First-principles data

* ordered WS1.5Se0.5, ultrathin sheet, +1% uniaxial strain along the shortest lattice vector: vdW-DF-cx (remark: doubtful) VBM depth below vacuum 5.45 eV
* ZnO (zinc oxide), ultrathin sheet: PBEsol VBM depth below vacuum 4.21 eV